Calculations on TaNb7C2N2 (space group Pm) with DFT-LDA (remark: doubtful: it includes the strain energy of another functional's geometry) yield an alloy formation enthalpy from the P21/m parent compounds Nb4CN and Ta4CN of 0.528 meV per atom.